Calculated properties

## cubic strontium hexafluorogermanate (Fm-3m)
GGA-PBEsol results
volume: 18.6 Å³ per atom